Calculated properties

r²SCAN+rVV10 predicts that the reaction Ru(EtCp)(NC4H4) → Ru(EtCp)* + NC4H4* (Ru(EtCp)(NC4H4) = (ethylcyclopentadienyl)(pyrrolyl)ruthenium) on bare TiSi<sub>2</sub>(001) in the C54 phase (surface cell area 1.57 nm²) (remark: the slab has a lower form) has a Bader charge of the reacting Ti atom at the transition state of 1.45 e, a Bader charge of the reacting Si atom at the transition state of -0.20 e, a Bader charge of the reacting Ru atom at the transition state of -0.33 e and a Bader charge of the reacting N atom at the transition state of -1.34 e. r²SCAN+rVV10 predicts that the reaction MoCp2H2 → C10H11Mo* + H* (by C-H scission, with the H going to the surface's N; MoCp2H2 = bis(cyclopentadienyl)dihydridomolybdenum) on clean TiN(100) (surface cell area 1.16 nm²) (remark: crowded by its periodic images) has a Bader charge of the reacting Ti atom at the transition state of 1.86 e, a Bader charge of the reacting N atom at the transition state of -1.74 e, a Bader charge of the reacting C atom at the transition state of -0.47 e and a Bader charge of the reacting H atom at the transition state of 0.34 e. r²SCAN+rVV10 predicts that the ligand transfer F* + SiCl4 → Cl* + SiFCl3, which hands Cl to a top Ti atom (originally bonded to 4 O and 2 F) on fluorinated anatase TiO<sub>2</sub>(101) surface bearing 10.3 F per nm² (1.16 nm² supercell) has a Bader charge of the reacting Ti atom at the transition state of 2.37 e, a Bader charge of the reacting F atom at the transition state of -0.83 e, a Bader charge of the reacting Si atom at the transition state of 3.05 e and a Bader charge of the reacting Cl atom at the transition state of -0.60 e.